Simulation summary

compound & symmetry & method & ΔHf [eV atom⁻¹] \\
\hline
Ti4PbCa3O12 & Pm, #6 & r²SCAN & -3.20 \\
MgZn2-type Au2K & - & r²SCAN & -0.34 \\
CsPbHgCl5 & C2/c & r2SCAN+rVV10 & -1.41 \\
Pr(HPO3)(H2PO2)·2H2O & P212121, #19 & r2SCAN+rVV10 & -1.71 \\